## MgCd3Te4 in I-42m
r2SCAN meta-GGA results
heat of formation: -0.69 eV per atom

## ZrTi2PtO in I4/mcm
SevenNet-l3i5 (machine-learned potential) results
heat of formation: -1.45 eV per atom